## gaseous HfCl3(Me-amd)⁻, doublet, anion of: trichloro(N,N'-dimethylacetamidinato)hafnium
ωB97X-D3(BJ) results
largest Cl-Hf-N angle: 145 degrees
N-Hf-N angle: 65 degrees

## Ru(CO)* → Ru* + CO* on the Al-terminated (100) surface of RuAl
RPBE//rev-vdW-DF2 results
activation barrier from the adsorbed reactant: 2.17 eV

## CeMg2Si2-type As2BaPd2, r2SCAN-optimized geometry
HSE06 + Boltzmann transport with a constant mean free path results
remark: the same calculation in r2SCAN missed its lab check
ordinary weak-field Hall coefficient at 295 K (negative if electron-like) (field along a): 3.11 ×10⁻¹⁰ m³/C
ordinary weak-field Hall coefficient at 295 K (negative if electron-like) (field along c): -0.382 ×10⁻¹⁰ m³/C
ordinary weak-field Hall coefficient at 295 K (negative if electron-like) (averaged over directions): 1.95 ×10⁻¹⁰ m³/C

## an isolated pair of neutral C and Au atoms, lowest electronic state found, positive if the Au end is positive
scalar-relativistic r2SCAN results
dipole moment (0.5 Å apart): -2.00 D
dipole moment (0.6 Å apart): -1.48 D
dipole moment (0.7 Å apart): -3.31 D
dipole moment (0.8 Å apart): -2.48 D
dipole moment (0.9 Å apart): -1.82 D
dipole moment (1 Å apart): -1.16 D